| formula | case | theory | remark | Zn 2p3/2 BE shift from the substrate signal [eV] |
|---|---|---|---|---|
| InGaZnO4 (amorphous, 6.9 surface OH per nm²) | surface Zn atom (bonded to 4 O; 2.5 Å below the adsorbate-free surface's top heavy atom) beside the adsorbed product of the step O-In(acac)2* + H2O → O-In(OH)(acac)* + Hacac (earlier: In(acac)3 binds at O-H and loses acac as Hacac), adsorption density 0.86 nm⁻² | HSE06 ΔSCF on r²SCAN+rVV10 geometries | its lab check passed, but had no case like this; one small patch, and a learned potential made the glass; the surface is metastable, as it has a lower form; the product may have lower forms | 0.03 |
| unfunctionalized (10-10) face of ZnO in the wurtzite structure | surface Zn atom (bonded to 3 O, and to N of the adsorbate; 0.1 Å above the adsorbate-free surface's top heavy atom; one of 2 alike) beside the adsorbed product of the step SiH2(NEt2)2 → SiH2(NEt2)* + NEt2*, adsorption density 0.75 nm⁻² | HSE06 ΔSCF on r²SCAN+rVV10 geometries | its lab check passed, but had no case like this; the product may have lower forms | -0.03 |